First-principles data

- MoTaSe₂Te₂ [P3m1], (0001) in-plane biaxial strain of -1.6%: rVV10 density of states within about 0.2 eV of the Fermi energy 0.540 states/eV per atom, E_strain 6.602 meV atom⁻¹, average in-plane stress (tensile positive) -2.666 GPa
- MoP [Cmcm], in the CrP lattice: DFT (PBEsol) density of states within about 0.2 eV of the Fermi energy 0.484 states/eV per atom, mean carrier speed at the Fermi energy 5.857 10⁵ m/s
- CoCu5 [P4/mmm]: DFT (r2SCAN) density of states within about 0.2 eV of the Fermi energy 0.405 states/eV per atom, spin polarization P close to the Fermi level -29.77 %, maximum atom-resolved spin moment 1.915 μB
- LaSi [Pnma], in the ZrSi lattice: PBEsol+SOC density of states within about 0.2 eV of the Fermi energy 0.698 states/eV per atom